- Cu1 Mg1 Ni1 Sc1 [F4̄3m, No. 216]: GGA-PBEsol wavenumber of the lowest-lying optical phonon at the Brillouin zone centre (negative if imaginary) 108.3 cm^-1
- Mn3 Sn2 [R3̄m, No. 166]: GGA-PBEsol (remark: not the ground state) wavenumber of the lowest-lying optical phonon at the Brillouin zone centre (negative if imaginary) 95.53 cm^-1
- ordered Mg₀.₇₅Zn₀.₂₅Ga [Immm, No. 71]: GGA-PBEsol wavenumber of the lowest-lying optical phonon at the Brillouin zone centre (negative if imaginary) 35.67 cm^-1
- Cu1 Ni2 W1 [P4/mmm, No. 123]: LDA wavenumber of the lowest-lying optical phonon at the Brillouin zone centre (negative if imaginary) 143.2 cm^-1
- Fe4Pt4Ni [I4/mmm]: EAM (force field) wavenumber of the lowest-lying optical phonon at the Brillouin zone centre (negative if imaginary) 67.99 cm^-1
- Mg13Mn [C2/m]: PET-OMat-S (machine-learned potential) (remark: not the ground state) wavenumber of the lowest-lying optical phonon at the Brillouin zone centre (negative if imaginary) 80.60 cm^-1
- C2 Ga1 Ge1 Mo4 [P6̄m2, No. 187]: PET-OMAD-S (machine-learned potential) wavenumber of the lowest-lying optical phonon at the Brillouin zone centre (negative if imaginary) 79.05 cm^-1
- Ag4 Al5 [P1̄, No. 2]: GGA-PBEsol wavenumber of the lowest-lying optical phonon at the Brillouin zone centre (negative if imaginary) 72.87 cm^-1
- Ni2AgCuIn2 [P3m1]: MACE-MPA-0 (machine-learned potential) wavenumber of the lowest-lying optical phonon at the Brillouin zone centre (negative if imaginary) 74.50 cm^-1
- Cd1 Cs1 Li1 O2 [P1̄, No. 2]: SevenNet-l3i5 (machine-learned potential) wavenumber of the lowest-lying optical phonon at the Brillouin zone centre (negative if imaginary) 39.69 cm^-1
- Sb5 Sc1 Y4 [I4/m, No. 87]: GGA-PBEsol wavenumber of the lowest-lying optical phonon at the Brillouin zone centre (negative if imaginary) 65.29 cm^-1
- V6Mo [R-3]: GGA-PBEsol wavenumber of the lowest-lying optical phonon at the Brillouin zone centre (negative if imaginary) 160.9 cm^-1
- Ag1 Cu5 [Cmmm, No. 65]: GGA-PBEsol wavenumber of the lowest-lying optical phonon at the Brillouin zone centre (negative if imaginary) 122.1 cm^-1
- Fe3 Mn1 Ni2 [C2/m, No. 12]: MEAM (force field) wavenumber of the lowest-lying optical phonon at the Brillouin zone centre (negative if imaginary) 14.37 cm^-1
- C1 Ge9 [R3m, No. 160]: GGA-PBEsol wavenumber of the lowest-lying optical phonon at the Brillouin zone centre (negative if imaginary) 46.53 cm^-1
- RhPt5 [Cmmm]: PET-MAD-S 1.6 (machine-learned potential) wavenumber of the lowest-lying optical phonon at the Brillouin zone centre (negative if imaginary) 95.99 cm^-1
- SrAu2Ga [P63/mmc]: GGA-PBEsol wavenumber of the lowest-lying optical phonon at the Brillouin zone centre (negative if imaginary) 37.22 cm^-1
- Hf6 In1 N1 [R3̄, No. 148]: PET-OMat-S (machine-learned potential) wavenumber of the lowest-lying optical phonon at the Brillouin zone centre (negative if imaginary) 52.42 cm^-1
- C1 Nb2 S1 Te1 [P3m1, No. 156]: rVV10 wavenumber of the lowest-lying optical phonon at the Brillouin zone centre (negative if imaginary) 92.56 cm^-1
- In1 S2 Sc1 [R3̄m, No. 166]: GGA-PBEsol wavenumber of the lowest-lying optical phonon at the Brillouin zone centre (negative if imaginary) 51.47 cm^-1
- ordered CdSe₀.₈Te₀.₂ [I4̄, No. 82]: GGA-PBEsol wavenumber of the lowest-lying optical phonon at the Brillouin zone centre (negative if imaginary) 43.17 cm^-1
- Cu2 Nb1 Zn3 [P4/mmm, No. 123]: GGA-PBEsol wavenumber of the lowest-lying optical phonon at the Brillouin zone centre (negative if imaginary) 108.0 cm^-1
- O1 Sr1 Te1 Zn1 [P6₃mc, No. 186]: SevenNet-0 (machine-learned potential) wavenumber of the lowest-lying optical phonon at the Brillouin zone centre (negative if imaginary) 39.75 cm^-1
- Fe1 Pd8 [I4/mmm, No. 139]: GGA-PBEsol wavenumber of the lowest-lying optical phonon at the Brillouin zone centre (negative if imaginary) 118.0 cm^-1